Simulation summary

Crystal & System & Functional & Remark & Molecular adsorption energy, E(surface + molecule) − E(surface) − E(molecule) [eV] \\
\hline
clean (100) surface of TiN & RuO4 adsorbed on a full inhibitor layer of diethyl sulfide (bound by Et2S → C2H5S* + C2H5*; 2.2 per nm²), 1.78 nm² cell & rev-vdW-DF2//r2SCAN+rVV10 & not checked against measurements; its electronic state is in doubt & -4.50 \\
bare Cu(111) slab & triisobutylaluminium adsorbed, 1.48 nm² cell & RPBE//r2SCAN+rVV10 & not checked against measurements & 1.04 \\
amorphous HfO$_{2}$ carrying chemisorbed O-Ru(EtCp)* (from Ru(EtCp)(dmpd) + O-H*, Hdmpd eliminated), 6.7 OH per nm² & H2 adsorbed, 1.19 nm² cell & r2SCAN+rVV10 & not checked against measurements; one patch of a glass that a learned potential made; the reference surface relaxed to a lower form & -0.24 \\
bare Ru(0001) slab & TaCl5 adsorbed on a full inhibitor layer of (dimethylamino)trimethylsilane (bound by SiMe3(NMe2) → SiC5H14N* + ½ H2; 1.9 per nm²), 1.57 nm² cell & optB88-vdW//r2SCAN+rVV10 & not checked against measurements; it binds more strongly between the inhibitors; the adsorbed precursor is ionized, so this holds only at about one per cell & -0.91 \\
bare W(110) slab & (cyclopentadienyl)tris(dimethylamido)hafnium adsorbed on a full inhibitor layer of hexanethiol (bound by HexSH → C6H13S* + ½ H2; 6.1 per nm²), 1.48 nm² cell & optB88-vdW//r2SCAN+rVV10 & not checked against measurements & -0.77 \\
SiO$_{2}$ (amorphous, 4.1 surface F per nm²) & bis(ethylbenzene)molybdenum adsorbed, 1.45 nm² cell & r2SCAN+rVV10 & not checked against measurements; a structure isn't fully relaxed; one patch of a glass that a learned potential made; the slab has a lower form & -0.75 \\
amorphous Al$_{2}$O$_{3}$ film surface with an areal OH density of 7.2/nm² & MoO2Cl2 adsorbed on a full inhibitor layer of pinacolborane (bound by HBpin + H* → BC6H12O2* + H2; 2.7 per nm²), 1.11 nm² cell & ωB97M-V//r2SCAN+rVV10 & not checked against measurements; one patch of a glass that a learned potential made; the slab has a lower form & -0.67 \\
amorphous MoO3 with 4.1 OH per nm² (a model of molybdenum's native oxide), carrying the product of Ru(PhEt)(Et-chd) → Ru(PhEt)* + Et-chd & H2 adsorbed, 1.46 nm² cell & r2SCAN+rVV10 & not checked against measurements; a structure isn't fully relaxed; includes a rearrangement of the surface; its electronic state is in doubt; one patch of a glass that a learned potential made; the precursor's own reaction is doubtful & -0.28 \\
amorphous Si3N4 with 4.3 NH2 and 4.3 NH per nm², carrying the product of N-H* + Ru(EtCp)(NC4H4) → N-Ru(EtCp)* + pyrrole & H2 adsorbed, 1.16 nm² cell & optB88-vdW//r2SCAN+rVV10 & not checked against measurements; one patch of a glass that a learned potential made; the precursor's own reaction is doubtful; the slab has a lower form & -0.14 \\